{"formula": "amorphous multicomponent oxide with In, Ga and Zn cations in a mole ratio of 3:1:2", "case": "O atom (neighbours In at 2.10 Å (which has 6 O), In at 2.14 Å (6 O), In at 2.18 Å (6 O); 3.24 Å from the defect) at interstitial H (charge -1; as H on metal; nearest metals In at 1.8 Å, Zn at 1.8 Å, In at 2.8 Å, Zn at 2.8 Å and Zn at 3.0 Å)", "xc": "r2SCAN meta-GGA", "remark": "such values missed their lab check; a learned potential made the glass; usually not the lowest form at this charge; includes a lasting rearrangement of the glass", "¹⁷O QCC (C_Q) [MHz]": 3.11, "electric-field-gradient (EFG) asymmetry η": 0.82}
{"formula": "aqueous cleavage of the Ge-H bond of GeH(GeH3)2-H (a cluster model of germanium) by water (helped by HF)", "case": "3 further explicit waters, etchant at 1 mol/L, direct path with no adduct", "xc": "r2SCAN-D4/SMD//B3LYP-D4", "remark": "this method missed its lab check; the change with temperature is unreliable; ωB97M-V's barriers for Ge and SiGe are far above those from measured etch rates", "base-10 logarithm of the per-bond Eyring rate in s⁻¹ at 80 °C and an etchant concentration of 1 mol L⁻¹": -9.7}
{"formula": "oxygen vacancy in amorphous InGaZnO₄ (cooling rate 270 K/ps)", "xc": "r2SCAN meta-GGA", "remark": "a learned potential made the glass; not checked against measurements", "σ over sites of the lowest single-hop barrier for vacancy migration, charge +2 [eV]": 0.30}
{"formula": "Cu₂O(100) surface bearing 5.6 bridging OH groups per nm², representing the native oxide of copper", "case": "reaction Ru(chd)(CO)3 → Ru(chd)(CO)2* + CO (Ru(chd)(CO)3 = tricarbonyl(1,3-cyclohexadiene)ruthenium), 1.43 nm² cell, gas at 10 Pa", "xc": "transition-state theory on r2SCAN+rVV10", "remark": "this method missed its lab check on sticking probabilities", "log10 of the net turnover frequency in s⁻¹ at 150 °C, neglecting competing reactions": -6.6, "log10 of the net turnover frequency in s⁻¹ at 250 °C, neglecting competing reactions": -5.2, "log10 of the net turnover frequency in s⁻¹ at 350 °C, neglecting competing reactions": -4.4, "log10 of the net turnover frequency in s⁻¹ at 450 °C, neglecting competing reactions": -3.9}
{"formula": "AlCpCl2 adsorbed on Al/Ni-terminated NiAl(110)", "xc": "optB88-vdW//rev-vdW-DF2", "remark": "the same calculation in rev-vdW-DF2 missed its lab check", "adsorption energy (negative values indicate binding) [eV]": -1.77, "formation energy referenced to solid Al and gas-phase CH₄, HCl and H₂ [eV]": 1.65}
{"formula": "SiH₂I₂/Mo(110), clean surface", "case": "coverage 0.89 per nm², reacted: split into Si (on Mo), 2 × H (on Mo) and 2 × I (on Mo), 2 Si-H and 2 I-Si bonds opened", "xc": "r2SCAN+rVV10", "remark": "this method missed its lab check", "energy change on reactive adsorption of the gas-phase molecule (negative if exothermic) [eV]": -7.30}
{"formula": "gas-phase reaction CrF4 → CrF3 + F", "xc": "a collision-limit estimate on CCSD(T)//PBE0-D3(BJ)", "remark": "not checked against measurements", "common logarithm of an upper bound on the high-pressure-limit rate constant in s⁻¹ at 200 °C": -21.9, "common logarithm of an upper bound on the high-pressure-limit rate constant in s⁻¹ at 300 °C": -15.0, "common logarithm of an upper bound on the high-pressure-limit rate constant in s⁻¹ at 400 °C": -10.2}
{"formula": "surface decomposition of CH₃F* to CH₃* + F* on the Si termination of Mo₃Si(110)", "xc": "optB88-vdW//rev-vdW-DF2", "remark": "not checked against measurements", "energy of reaction with all species adsorbed separately [eV]": -1.86}
{"formula": "reaction Cu(dmap)2* → Cu(CH3N(CH3)CH2CH(CH2)O)(dmap)* + H* on Al-terminated θ-CuAl2(001) precovered with 3.8 CH3 per nm²", "case": "1.83 nm² cell, dmap: 1-dimethylamino-2-propoxide", "xc": "RPBE//rev-vdW-DF2", "remark": "the surface itself rearranges; the layer rearranges into a higher form than its reference, and a lower one may exist; the search may have missed a lower arrangement of the layer; it binds differently on the clean surface", "change in apparent activation energy relative to the clean surface, both measured from the gas phase [eV]": 0.98}
{"formula": "Pt₅TlAs", "sg": "P4/mmm, #123", "case": "r2SCAN structure", "xc": "DFT (PBEsol)", "average Fermi velocity [×10⁵ m/s]": 6.23}
{"formula": "gas-phase dissociative electron attachment e⁻ + Ge(O)Me → GeMe⁻ + O", "xc": "ωB97M-V//ωB97X-D3(BJ)", "remark": "not checked against measurements", "minimum energy thermochemically required for the reaction at 0 K [eV]": 3.82}
{"formula": "slab model of the orthorhombic Pca21 HfO₂ (100) surface (free-standing, 8 cation layers)", "case": "polar axis c, bare", "xc": "HSE06 on r2SCAN+rVV10 geometries", "remark": "this method missed its lab check; the k-mesh can miss a band edge", "IE from the bulk valence band edge (two-face mean) [eV]": 8.79}
{"formula": "Si-O bond breaking by H2O in the water-solvated Si(OSiH₃)₃-OH cluster model of SiO₂", "case": "3 further explicit waters, in pure water, associative path", "xc": "PBE0-D3(BJ)/SMD//B3LYP-D4", "remark": "this method missed its lab check", "Gibbs free energy of association of the separated reactants into the reactant complex at 25 °C [kJ/mol]": 11.7, "ΔG of the first intermediate (adduct) vs. separated reactants at 25 °C [kJ/mol]": 58.8, "Gibbs free energy change from the separated reactants to the second intermediate, an adduct, at 25 °C [kJ/mol]": 77.0, "Gibbs free energy of the third intermediate (adduct) relative to the separated reactants at 25 °C [kJ/mol]": 59.9, "Gibbs free energy of the product complex relative to the separated reactants at 25 °C [kJ/mol]": 13.3}
{"formula": "clean Si(001) 2×1", "case": "reaction Si2H6(g) → Si2H5* + H* (dissociative adsorption; Si2H5 goes to the Ge atom and H to the Si atom) at neighbouring atoms of two dimers in one row (bare Si and bare Ge), 2.36 nm² cell", "xc": "transition-state theory on r2SCAN+rVV10", "remark": "this method missed its lab check on barriers; a state with two lone dangling bonds may have a lower, spin-polarized form", "log10 of the number of barrier crossings per second per free site from the gas at 1 Torr, 400 °C": 2.8, "log10 of the number of barrier crossings per second per free site from the gas at 1 Torr, 600 °C": 2.6, "log10 of the number of barrier crossings per second per free site from the gas at 1 Torr, 800 °C": 2.6, "log10 of the number of barrier crossings per second per free site from the gas at 1 Torr, 1000 °C": 2.5, "common logarithm of the rate constant in s⁻¹ for the adsorbed reactant to cross the barrier at 400 °C": 9.3, "common logarithm of the rate constant in s⁻¹ for the adsorbed reactant to cross the barrier at 600 °C": 10.0}
{"formula": "slab model of the orthorhombic Pca21 ZrO₂ (011) surface (free-standing, 8 cation layers)", "case": "polar axis c, with 1 × (O replaced by NH) on each face per 38 Å² cell, faces named by its polarization as cut", "xc": "LDA on r2SCAN+rVV10 geometries", "remark": "not checked against measurements; the film left that phase as it relaxed, and what it became depends on the search", "surface excess energy per unit area, averaged over the top and bottom surfaces and referenced to the crystal and free NH₃ and H₂O at 0 K [J m⁻²]": 1.918, "relative energy ΔE with the bulk m-phase (P21/c) and isolated NH₃ and H₂O at 0 K as reference states [meV per cation]": 606.1}
{"formula": "an isolated pair of neutral Ni and Se atoms", "case": "lowest electronic state found, relative to the separate atoms", "xc": "scalar-relativistic CCSD(T)", "remark": "not checked against measurements; less sure, as one determinant describes the pair poorly", "V(r = 1.8 Å) [eV]": -1.845, "V(r = 2 Å) [eV]": -2.957}
{"formula": "α-cristobalite SiO₂(101) with 4.9 single Si-OH groups per nm²", "case": "reaction O-HfCl3* + MeNH2 → O-HfCl2(NHMe)* + HCl (co-reactant's ligand exchange; following O-H* + HfCl4 → O-HfCl3* + HCl; the grafted Hf is bonded to one O and one OH of the surface), 1.63 nm² cell", "xc": "transition-state theory on ωB97M-V//r2SCAN+rVV10", "remark": "r2SCAN+rVV10 missed its lab check on barriers; a lower path may exist; the products lie above the transition state; the saddle may be that of another motion", "log10 of the number of barrier crossings per second per free site from the gas at 1 Torr, 300 °C": -2.8, "log10 of the number of barrier crossings per second per free site from the gas at 1 Torr, 400 °C": -1.9, "common logarithm of the rate constant in s⁻¹ for the adsorbed reactant to cross the barrier at 100 °C": -11.2, "common logarithm of the rate constant in s⁻¹ for the adsorbed reactant to cross the barrier at 200 °C": -5.7, "common logarithm of the rate constant in s⁻¹ for the adsorbed reactant to cross the barrier at 300 °C": -2.1, "common logarithm of the rate constant in s⁻¹ for the adsorbed reactant to cross the barrier at 400 °C": 0.4}
{"formula": "reaction of the SiO₂ model cluster SiF₃-OSiH₃ with OH⁻ and N(CH₃)₄⁺ in water that breaks the Si–O bond", "case": "3 further explicit waters, etchant at 1 mol/L, its parts already together, associative path", "xc": "r2SCAN-D4/SMD//B3LYP-D4", "remark": "this method missed its lab check; the change with temperature is unreliable", "log10 of the per-bond transition state theory rate in s⁻¹ at 80 °C with 1 M preformed etchant complex": 3.6}
{"formula": "amorphous InGaO_x (In/Ga = 2/1)", "case": "O atom (bonded to 3 In and 1 Ga at 1.94 to 2.34 Å), defect-free, quenched sample 1", "xc": "HSE06 on r2SCAN geometries", "remark": "such values missed their lab check; a learned potential made the glass", "¹⁷O QCC (C_Q) [MHz]": 2.66}
{"formula": "gas-phase reaction Si3H8 + HF → SiH2(SiH3)F + SiH4", "xc": "r2SCAN-D4//PBE0-D3(BJ)", "remark": "not checked against measurements; the barrier from the reactants' complex may be much higher", "apparent enthalpy barrier of the single step at 298 K, relative to infinitely separated reactants [kJ/mol]": 127.5}
{"formula": "regular In-O bonding site near the all-amorphous interface of SiO₂ on InGaZnO₄", "case": "1.8 Å into the amorphous InGaZnO4 from interface 1, total charge 0, reaction: In-O + H2 → In-H + H-O", "xc": "r2SCAN + transition-state theory with a kT/h prefactor", "remark": "one path at one site in one model; not checked against measurements", "log10 k_f (k_f in s⁻¹, ZPE-corrected) at 125 °C": 10.1, "log10 k_f (k_f in s⁻¹, ZPE-corrected) at 400 °C": 11.5}
{"formula": "amorphous In-Ga-Zn oxide (In:Ga:Zn = 1:3:6)", "case": "O atom (bonded to 2 Ga and 2 Zn; to 1 Ga and 2 Zn without the defect; 2.74 Å from the defect) at interstitial H (charge -1; as H on metal; nearest metals Zn at 1.6 Å, Zn at 1.7 Å, Zn at 2.7 Å, Zn at 3.0 Å and Zn at 3.0 Å)", "xc": "r2SCAN meta-GGA", "remark": "not checked against measurements; a learned potential made the glass; usually not the lowest form at this charge; without the cell's charged background, about 0.2 eV higher per unit of positive charge; with the core hole its sign may differ", "ΔE_B(O 1s, initial state) with respect to the pristine-film O average [eV]": -0.23, "initial-state ΔBE(O 1s) vs. the same atom without the defect [eV]": -0.15}
{"formula": "perovskite SrTiO3 with 7 Zr for Ti in 8 formula units", "case": "one quasi-random cell, stress-free, space group P-1, pseudocubic axes a ≤ b ≤ c", "xc": "DFT (PBEsol)", "remark": "the same calculation in PBEsol on the r2SCAN+rVV10 structure missed its lab check", "high-frequency dielectric constant along a": 4.82, "high-frequency relative permittivity ε_∞ in the b direction": 4.84, "cc component of the high-frequency dielectric tensor ε_∞": 4.86}
{"formula": "Ca/V co-substituted wurtzite AlN with cation-site fractions of 8.33% Ca and 4.17% V", "case": "stress-free, one quasi-random Al42Ca4V2N48 cell", "xc": "r2SCAN+rVV10", "cell volume normalised by the number of cation sites [Å³]": 21.77, "lattice constant ratio (c/a)": 1.587, "mean u parameter": 0.3840}
{"formula": "the gas-phase dissociative ionization e⁻ + BH2(NEt2) → BH(NEt2) + H⁺ + 2 e⁻", "xc": "r2SCAN-D4//ωB97X-D3(BJ)", "remark": "not checked against measurements", "minimum energy thermochemically required for the reaction at 0 K [eV]": 17.90}
{"formula": "Bi5 cluster on H-terminated Si(111) (one H per top Si atom)", "case": "lowest form found, unreacted with the surface", "xc": "rev-vdW-DF2", "remark": "the same calculation in r2SCAN+rVV10 missed its lab check; rests on an intact structure that is metastable against reacting with the surface", "−E_form per atom of the adsorbed cluster, relative to isolated adatoms (positive = stable) [eV]": 2.01, "dissociation energy for loss of one atom as an isolated adatom [eV]": 1.51}
{"formula": "amorphous In-Ga-Zn oxide (In:Ga:Zn = 1:4:1)", "case": "Ga atom (bonded to 4 O; 3.34 Å from the defect) at an O vacancy holding one H (charge +1; as H on metal; the missing O was bonded to 1 In and 2 Ga; nearest metals Ga at 1.9 Å, In at 2.5 Å, Ga at 2.9 Å, Ga at 2.9 Å and Ga at 3.3 Å)", "xc": "r2SCAN meta-GGA", "remark": "not checked against measurements; a learned potential made the glass; without the cell's charged background, about 0.2 eV higher per unit of positive charge; with the core hole its sign may differ", "ΔE_B(Ga 1s, initial state) with respect to the pristine-film Ga average [eV]": -0.08, "initial-state ΔBE(Ga 1s) vs. the same atom without the defect [eV]": 0.02}
{"formula": "alpha-alumina", "case": "Mo interstitial defect", "xc": "DD-RSH-CAM", "remark": "a lower state may be missing; the carriers may be the host's own; a charge may not be stable; this method missed its lab check", "most positive stable charge [e]": 6}
{"formula": "clean W(110) surface", "case": "reaction HfCp2Cl2 → C10H9Cl2Hf* + H* (by C-H scission; HfCp2Cl2 = dichlorobis(cyclopentadienyl)hafnium) at a full inhibitor layer of acetylacetone (enol) (bound by Hacac → C5H7O2* + ½ H2; 2.7 per nm²), 1.48 nm² cell, gas at 10 Pa", "xc": "transition-state theory on optB88-vdW//r2SCAN+rVV10", "remark": "not checked against measurements; assumes that the H is carried off; with estimated vibrations", "log10 of the net turnover frequency in s⁻¹ at 150 °C, neglecting competing reactions": -28.5, "log10 of the net turnover frequency in s⁻¹ at 250 °C, neglecting competing reactions": -23.4, "log10 of the net turnover frequency in s⁻¹ at 350 °C, neglecting competing reactions": -19.9}
{"formula": "carbon (C)", "sg": "Fd3̄m, #227", "case": "shear displacement of 1/6[112̄] across the (111) slip plane, in the glide set, under 3% compressive strain along the plane's normal, counting the work against that constant stress", "xc": "r2SCAN meta-GGA", "remark": "not checked against measurements", "unstable stacking fault energy γ_usf with relaxation only normal to the slip plane [mJ/m²]": 6238, "fractional slip displacement at the energy maximum, relaxed only along the plane normal": 0.5, "peak restoring shear stress from the GSFE curve, normal-only relaxation [GPa]": 145.92, "generalized stacking fault energy (GSFE) at the end of the slip path, relaxed only normal to the fault plane [mJ/m²]": 548}
{"formula": "amorphous indium gallium oxide (1:1 In:Ga) with one O replaced by N", "xc": "HSE06 (relaxed in HSE06)", "remark": "a learned potential made the glass; not checked against measurements, and a related check on crystals missed", "σ[ε(+1/-1)], site-to-site [eV]": 0.36, "σ[ε(+1/0)], site-to-site [eV]": 0.56, "σ[ε(0/-1)], site-to-site [eV]": 0.35, "standard deviation σ of the site-resolved (+1/-1) charge-state transition levels referenced to the valence-band maximum [eV]": 0.36, "standard deviation σ of the site-resolved (+1/0) charge-state transition levels referenced to the valence-band maximum [eV]": 0.58, "standard deviation σ of the site-resolved (0/-1) charge-state transition levels referenced to the valence-band maximum [eV]": 0.32}
{"formula": "W in place of one Ru atom 3.0 Å below the Ru(10-10) surface", "xc": "rev-vdW-DF2", "remark": "this method missed its lab check on pure metals", "E_f(W_Ru) with respect to solid W and Ru [eV]": -0.44, "E_segr from a like site at 4.6 Å depth to this site (negative if exothermic) [eV]": -0.18}